r2SCAN meta-GGA gives Sr2Pd5As2 (space group P4/mmm, #123) a plasma frequency of 4.10 eV, a rms Fermi velocity of 5.78 ×10⁵ m/s, a resistivity times mean free path of 17.7 ×10⁻¹⁶ Ω m², a lowest plasma frequency of 4.08 eV, a highest plasma frequency of 4.10 eV and a resistivity times mean free path along best axis of 17.4 ×10⁻¹⁶ Ω m².